First-principles data

formula & symmetry & system & theory & result \\
\hline
orthorhombic Nd₂InN₃ & Pnma & - & DFT (r2SCAN) & V/N 16 Å3/atom \\
tetragonal LiInGa₂ (1 1 0) & P4/mmm & - & DFT (r2SCAN) & work function φ 4.0 eV \\
rhombohedral Be₂(BO₃)F & R32 & - & DFT (r2SCAN) & density 2.24 g/cm3; energy relative to competing phases -54 meV per atom; cohesive energy 6.32 eV per atom \\
tetragonal Be₆SiO₈ & I4̄2m & temperature: 300 & DFT (r2SCAN) & κ_L along the highest-κ direction at 300 K (r2SCAN, BTE) 103.16 W m-1 K-1; average LTC at 300 K excluding isotope scattering, from r2SCAN Boltzmann transport calculations 102.14 W m-1 K-1; four-phonon contribution to the total scattering rate of heat-carrying phonons at 300 K (BTE, r2SCAN) 2.0 %; r2SCAN BTE mean free path Λ_50 at 50% thermal conductivity accumulation at 300 K 98.2 nm; r2SCAN-BTE κ_l ∥ a at 300 K 103.16 W m-1 K-1; lattice thermal cond. κ_latt ∥ b (T = 300 K, r2SCAN, Boltzmann eq.) 103.16 W m-1 K-1 \\
AlB2-type ScB₂ & - & spin-orbit: if heavy & anisotropic Eliashberg theory in r²SCAN & T_c (anisotropic Eliashberg, r2SCAN, any SOC correction included) 0.2 K \\
hexagonal CaLa₃Si₈ & P6/mmm & - & DFT-PBEsol & computed bandgap energy 0.0 eV \\
triclinic CH₂O₂F₂·HF & P1̄ & - & hybrid DFT (HSE06) & computed bandgap energy 9.1 eV \\
Si4TeO11 & R-3c & temperature: 300 & Boltzmann equation in r²SCAN & mean ratio of phonon line width to phonon frequency at 300 K (DFT-BTE, r2SCAN) 4.58 %; fractional contribution of intermode tunnelling to κ_ph at T = 300 K from the phonon Boltzmann equation in r2SCAN 38.43 % \\